C24H30Ho2O18P6 [P-1] by r²SCAN+rVV10 => shear modulus 9.3 GPa, Young's modulus 24.0 GPa, Poisson ratio 0.29, density 2.30 g/cm³, hydrostatic bulk modulus 17.7 GPa, universal anisotropy index 2.5
Rh3SrB2 [P6/mmm] by r²SCAN => shear modulus 107 GPa, Young's modulus 272 GPa, Poisson ratio 0.27, density 8.58 g/cm³, hydrostatic bulk modulus 197 GPa, universal anisotropy index 0.12
Sc2Cu2Sr3O5S2 [I4/mmm] by r²SCAN => shear modulus 49.7 GPa, Young's modulus 128 GPa, Poisson ratio 0.29, density 4.83 g/cm³, hydrostatic bulk modulus 95.6 GPa, universal anisotropy index 0.41
Fe2V4O13 (iron tetrapolyvanadate) [P21/c] by r²SCAN+U => shear modulus 28.7 GPa, Young's modulus 70.5 GPa, Poisson ratio 0.23, density 3.10 g/cm³, hydrostatic bulk modulus 35.8 GPa, universal anisotropy index 1.6 [observed: Fe2V4O13 (phase not stated): density = 3.12 g/cm³ (crystalline phase)]
In2IrLa4 [C2/m] by r²SCAN => shear modulus 14.8 GPa, Young's modulus 40.1 GPa, Poisson ratio 0.35, density 7.30 g/cm³, hydrostatic bulk modulus 43.3 GPa, universal anisotropy index 1.1
Ga3AgCa3Ge2 [P-62m] by r²SCAN => shear modulus 42.9 GPa, Young's modulus 104 GPa, Poisson ratio 0.21, density 5.12 g/cm³, hydrostatic bulk modulus 59.6 GPa, universal anisotropy index 0.22
MgAgAl2 [Cmcm] by r²SCAN => shear modulus 35.7 GPa, Young's modulus 93.2 GPa, Poisson ratio 0.31, density 4.24 g/cm³, hydrostatic bulk modulus 80.0 GPa, universal anisotropy index 0.88
MgNi6Al5 [Immm] by r²SCAN => shear modulus 75.5 GPa, Young's modulus 196 GPa, Poisson ratio 0.30, density 5.89 g/cm³, hydrostatic bulk modulus 160 GPa, universal anisotropy index 2.0